First-principles data

crystal	symmetry	system	theory	remark	result	experiment
zinc blende aluminum monophosphide	No. 216	-3% biaxial strain in the (110) plane	PET-OMat-S (machine-learned potential)	without LO-TO splitting	top zone-centre optical mode 453 cm^-1	unstrained AlP (sphalerite, F-43m): zone-centre TO phonon = 439 cm⁻¹ (298 K)
CuSbCl4	C2/m	-	DFT (LDA)	-	me* 0.64 m₀	-
α-trizinc diphosphide	No. 137	-0.8% biaxial strain in the (001) plane	DFT-PBE	-	hole eff. mass (directional harmonic avg.) 0.196 m₀; strain energy 0.887 meV atom⁻¹; mean in-plane normal stress in the tension-positive convention -1.194 GPa	-
rubidium zirconium platinum bromide (Rb4ZrPtBr12)	No. 164	-	DFT-PBE	doubtful	hole eff. mass (directional harmonic avg.) 2.784 m₀	-